Calculated properties

formula	symmetry	system	method	specific surface energy [J/m^2]
Ti6TaSnO	Pmn21	(102) surface	r2SCAN	2.00